formula & symmetry & system & functional & remark & defect formation enthalpy ΔH$_{f}$ [eV] \\
\hline
orthorhombic Mg-Pd-Zn compound MgPd$_{6}$Zn$_{5}$ & Cmmm & neutral magnesium-on-zinc antisite (Mg$_{\mathrm{Zn}}$) (site 3 of 3), 36-atom cell, from the pure elements & BEEF-vdW & doubtful: it includes the strain energy of another functional's geometry & -0.27 \\
Sc2WBiO8 & Cmmm & neutral Bi-on-Sc antisite, 24-atom cell, from the pure elements & HSE06 hybrid DFT & doubtful: it includes the strain energy of another functional's geometry & 7.01 \\
cubic BaYB$_{12}$ (barium yttrium boride) & Fm$\bar{3}$m & neutral yttrium vacancy defect (Vac$_{\mathrm{Y}}$), 56-atom cell, from the pure elements & HSE06 hybrid DFT & doubtful: it includes the strain energy of another functional's geometry & 3.79 \\
Cu3Ga3Se2Te4 & Cc & neutral Te-on-Se antisite (site 2 of 2), 24-atom cell, from the pure elements & HSE06 hybrid DFT & doubtful: it includes the strain energy of another functional's geometry & 0.42 \\
rhombohedral Mg-Ir-Rh compound Mg$_{4}$IrRh$_{3}$ & R$\bar{3}$m & neutral iridium-on-magnesium antisite (Ir$_{\mathrm{Mg}}$) (next to 3 Ir and 5 Rh), 32-atom cell, from the pure elements & r2SCAN meta-GGA & - & 0.84 \\
monoclinic Mg-La-Ga compound Mg$_{2}$La$_{3}$Ga$_{9}$ & C2/m & neutral native magnesium interstitial (Mg$_{\mathrm{i}}$), 28-atom cell, from the pure elements & DFT (PBEsol) & - & 0.70 \\
orthorhombic Sr-Au-In compound SrAu$_{3}$In$_{3}$ & Pmmn & neutral gold vacancy defect (Vac$_{\mathrm{Au}}$) (7-fold site), 28-atom cell, from the pure elements & SCAN+rVV10 & doubtful: it includes the strain energy of another functional's geometry & 1.70 \\
monoclinic Zr$_{2}$TiMoC$_{4}$ (zirconium titanium molybdenum carbide) & C2/m & neutral zirconium-on-titanium antisite (Zr$_{\mathrm{Ti}}$), 32-atom cell, from the pure elements & r2SCAN+SOC & doubtful: it includes the strain energy of another functional's geometry & 0.19 \\
orthorhombic BaPbHf$_{2}$O$_{6}$ (barium lead hafnium oxide) & Amm2 & neutral native barium interstitial (Ba$_{\mathrm{i}}$), 30-atom cell, from the pure elements & DFT-LDA & doubtful: it includes the strain energy of another functional's geometry & 0.60 \\
rhombohedral YLaSeS & R3m & neutral yttrium vacancy defect (Vac$_{\mathrm{Y}}$), 28-atom cell, from the pure elements & r2SCAN meta-GGA & - & 1.80 \\
orthorhombic Gd$_{3}$AlO$_{6}$ (gadolinium aluminum oxide) & Cmc2$_{1}$ & neutral copper interstitial (Cu$_{\mathrm{i}}$), 40-atom cell, from the pure elements & DFT (PBEsol) & - & 4.15 \\
orthorhombic Mg-Ir-Al compound Mg$_{2}$Ir$_{2}$Al & Immm & neutral magnesium vacancy defect (Vac$_{\mathrm{Mg}}$), 30-atom cell, from the pure elements & DFT (PBEsol) & - & 3.35 \\
Pt2PdAl & Fmmm & neutral Pd-on-Pt antisite (12-fold site), 32-atom cell, from the pure elements & optB88-vdW & doubtful: it includes the strain energy of another functional's geometry & 0.11 \\
tetragonal La$_{2}$Ir$_{3}$RhGe$_{4}$ (lanthanum iridium rhodium germanide) & P$\bar{4}$m2 & neutral hydrogen interstitial (H$_{\mathrm{i}}$), 30-atom cell, from the pure elements & r2SCAN meta-GGA & - & 0.44 \\
tetragonal Ca$_{2}$Rh$_{4}$AlSi$_{3}$ (calcium rhodium aluminum silicide) & P$\bar{4}$m2 & neutral silicon vacancy defect (Vac$_{\mathrm{Si}}$) (5-fold site), 40-atom cell, from the pure elements & r2SCAN meta-GGA & doubtful & 3.29 \\
Cd5ZnS3Se3 & Cm & neutral Cd vacancy (site 2 of 5), 24-atom cell, from the pure elements & vdW-DF2 & doubtful: it includes the strain energy of another functional's geometry & 2.35 \\
tetragonal Ti-Pt-Ni-Zn compound TiPtNiZn & I$\bar{4}$m2 & neutral zinc vacancy defect (Vac$_{\mathrm{Zn}}$), 32-atom cell, from the pure elements & PET-MAD-S 1.6 (machine-learned potential) & - & 1.57 \\
trigonal Cd$_{2}$OS & P3m1 & neutral cadmium vacancy defect (Vac$_{\mathrm{Cd}}$) (next to 1 O), 36-atom cell, from the pure elements & r2SCAN+D4 & - & 3.73 \\
cubic LiBa$_{2}$PtO$_{6}$ (lithium barium platinum oxide) & Fm$\bar{3}$m & neutral lithium vacancy defect (Vac$_{\mathrm{Li}}$), 40-atom cell, from the pure elements & PET-MAD-S 1.6 (machine-learned potential) & - & 4.91 \\
monoclinic Tl$_{2}$Fe$_{3}$S$_{4}$ (thallium iron sulfide) & C2/m & neutral thallium vacancy defect (Vac$_{\mathrm{Tl}}$), 36-atom cell, from the pure elements & r2SCAN meta-GGA & doubtful: the cells may be in different spin or electronic states, so their differences needn't come from the stated change & -5.16 \\
tetragonal Cd$_{4}$S$_{3}$Te & P$\bar{4}$m2 & neutral cadmium vacancy defect (Vac$_{\mathrm{Cd}}$) (next to 2 S and 2 Te), 32-atom cell, from the pure elements & PET-OMat-S (machine-learned potential) & - & 2.46 \\
orthorhombic Sr-Pd-Au-Ga compound SrPdAuGa$_{2}$ & Cmme & neutral palladium-on-gallium antisite (Pd$_{\mathrm{Ga}}$) (4-fold site), 30-atom cell, from the pure elements & r2SCAN meta-GGA & doubtful & 0.11 \\
orthorhombic BaCu$_{4}$Se$_{3}$ (barium copper selenide) & Cmcm & neutral selenium vacancy defect (Vac$_{\mathrm{Se}}$) (3-fold site), 32-atom cell, from the pure elements & TM & doubtful: it includes the strain energy of another functional's geometry & 2.69 \\
Ga3AlN2P2 & Amm2 & neutral Al-on-Ga antisite (site 2 of 2), 32-atom cell, from the pure elements & MS1 & doubtful: it includes the strain energy of another functional's geometry & -1.28 \\
tetragonal Y-Pd-Al compound YPdAl$_{5}$ & P4/mmm & neutral aluminum vacancy defect (Vac$_{\mathrm{Al}}$) (12-fold site), 28-atom cell, from the pure elements & MACE-MPA-0 (machine-learned potential) & - & 1.99 \\
rhombohedral AlIn$_{6}$P$_{6}$As & R3m & neutral phosphorus vacancy defect (Vac$_{\mathrm{P}}$) (site 2 of 6), 42-atom cell, from the pure elements & r2SCAN meta-GGA & - & 2.78 \\
rhombohedral Ga$_{3}$Al$_{4}$As$_{7}$ (gallium aluminum arsenide) & R3 & neutral arsenic vacancy defect (Vac$_{\mathrm{As}}$) (site 3 of 3), 28-atom cell, from the pure elements & MACE-MPA-0 (machine-learned potential) & - & 3.31 \\
tetragonal La-Nb-Al compound LaNb$_{2}$Al$_{4}$ & I4/mmm & neutral lanthanum vacancy defect (Vac$_{\mathrm{La}}$), 28-atom cell, from the pure elements & r2SCAN+SOC & - & 2.99 \\
orthorhombic Mg-Zr compound MgZr$_{3}$ & Pmmn & neutral magnesium-on-zirconium antisite (Mg$_{\mathrm{Zr}}$) (site 2 of 2), 32-atom cell, Mg-rich & DFT-LDA & doubtful: it includes the strain energy of another functional's geometry & 0.54 \\
Y6RuI10 & P-1 & neutral Ar interstitial, 34-atom cell, from the pure elements & r2SCAN+D3(BJ) & - & 1.07 \\
rock-salt PbTe & Fm-3m & neutral Te vacancy, 32-atom cell, Te-rich & MACE-MPA-0 (machine-learned potential) & doubtful & 1.67 \\
Pd9CuIn2 & P4/mmm & neutral In-on-Pd antisite (site 1 of 4), 24-atom cell, from the pure elements & PET-MAD-S 1.6 (machine-learned potential) & - & -1.68 \\